surface obtained by adding 4.8 H atoms per nm² to bare Mo(110), recoil ejection of Mo from the surface, kick along the outward normal to the Mo atom, which has 10 Mo-Mo and 2 Mo-H bonds to the surface and lies 1.10 Å below the highest atom, 0.84 nm² cell at 0 K by r2SCAN meta-GGA (remark: this method missed its lab check on differences between elements' cohesive energies) -> frozen-atom removal energy (to take neutral Mo far away with every atom frozen) 7.49 eV
initially bare TiN(100), then modified (N replaced by O: 5.6 per nm²), recoil ejection of O from the surface, O atom 0.16 Å below the topmost atom, with 5 O-Ti bonds to the surface, recoil along the outward surface normal, 0.71 nm² cell, 0 K by r2SCAN+rVV10 on r2SCAN geometries (remark: not checked against measurements) -> frozen-atom removal energy (to take neutral O far away with every atom frozen) 8.33 eV
(100) silicon substrate, originally bare with buckled dimers in a p(2×2) pattern, that has taken up 5.1 × 10¹⁴ HCl/cm², recoil ejection of SiHCl from the surface, SiHCl recoiling as a unit along the outward normal, bound to the surface by 2 Si–Si bonds, its Si initially 1.93 Å below the uppermost atom, 1.18 nm² supercell at 0 K by r2SCAN+rVV10 on r2SCAN geometries (remark: the same calculation in r2SCAN missed its lab check on differences between elements' cohesive energies) -> frozen-atom removal energy (to take neutral SiHCl far away with every atom frozen) 4.63 eV
(100) face of Si0.5Ge0.5, 2×1 reconstructed and covered with one hydrogen per dimer atom, after gaining 2.4 HF units per square nanometer, recoil ejection of SiF3 from the surface, whole SiF3 group kicked along the outward surface normal, 1 Si–Ge bond to the surface, group's Si atom 1.01 Å below the topmost atom, 1.22 nm² cell, 0 K by RPBE on r2SCAN geometries (remark: not checked against measurements) -> frozen-atom removal energy (to take neutral SiF3 far away with every atom frozen) 2.55 eV
hydroxylated α-Al2O3(0001), with 15.3 bridging OH per nm², recoil ejection of OH from the surface, OH recoiling as a unit along the outward normal, bound to the surface by 2 O–Al bonds, its O initially 0.86 Å below the uppermost atom, 1.37 nm² supercell at 0 K by PBEsol on r2SCAN geometries (remark: not checked against measurements) -> frozen-atom removal energy (to take neutral OH far away with every atom frozen) 6.91 eV
α-quartz SiO2(0001) with 9.7 geminal silanols per nm², recoil ejection of OH from the surface, whole OH group kicked along the outward surface normal, 1 O–Si bond to the surface, group's O atom 0.01 Å below the topmost atom, 1.44 nm² cell, 0 K by PBEsol on r2SCAN geometries (remark: not checked against measurements) -> frozen-atom removal energy (to take neutral OH far away with every atom frozen) 6.70 eV
β-Si3N4(0001) with 6.0 F and 6.0 NH per nm², recoil ejection of NH from the surface, kick 50° from the outward normal at a random open azimuth to the group NH as a whole, which has 2 N-Si bonds to the surface and whose N lies 1.32 Å below the highest atom, 1.50 nm² cell at 0 K by r2SCAN meta-GGA (remark: not checked against measurements) -> frozen-atom removal energy (to take neutral NH far away with every atom frozen) 7.62 eV
initially bare W(110), then modified (added O: 1.2 per nm²), recoil ejection of O from the surface, kick along the outward normal to the O atom, which has 3 O-W bonds to the surface and is outermost, 0.85 nm² cell at 0 K by r2SCAN+rVV10 on r2SCAN geometries (remark: the same calculation in r2SCAN missed its lab check on differences between elements' cohesive energies) -> frozen-atom removal energy (to take neutral O far away with every atom frozen) 7.44 eV
chlorinated monoclinic HfO2(-111), with 2.3 terminal Cl and 6.9 bridging Cl per nm², recoil ejection of Cl from the surface, kick along the outward normal to the Cl atom, which has 2 Cl-Hf bonds to the surface and lies 0.69 Å below the highest atom, 1.31 nm² cell at 0 K by r2SCAN meta-GGA (remark: not checked against measurements) -> frozen-atom removal energy (to take neutral Cl far away with every atom frozen) 5.35 eV
uncovered GaP(110) substrate, recoil ejection of P from the surface, P atom 0.01 Å below the topmost atom, with 3 P-Ga bonds to the surface, recoil along the outward surface normal, 1.25 nm² cell, 0 K by RPBE on r2SCAN geometries (remark: not checked against measurements) -> frozen-atom removal energy (to take neutral P far away with every atom frozen) 5.57 eV
surface obtained by adding 4.6 H atoms per nm² to bare Cu(111), recoil ejection of H from the surface, hydrogen at the very top of the slab, attached through 3 H–Cu bonds, recoiling perpendicularly outward, 0 K, 0.66 nm² cell by PBEsol on r2SCAN geometries (remark: the same calculation in r2SCAN missed its lab check on differences between elements' cohesive energies) -> frozen-atom removal energy (to take neutral H far away with every atom frozen) 2.78 eV
Ge(100)-(2×1), with one SH and one H on each dimer, and every SH on the same side of the row, recoil ejection of SH from the surface, whole SH group kicked along the outward surface normal, 1 S–Ge bond to the surface, group's S atom 0.23 Å below the topmost atom, 1.28 nm² cell, 0 K by HSE06 on r2SCAN geometries (remark: the same calculation in r2SCAN missed its lab check on differences between elements' cohesive energies) -> frozen-atom removal energy (to take neutral SH far away with every atom frozen) 3.00 eV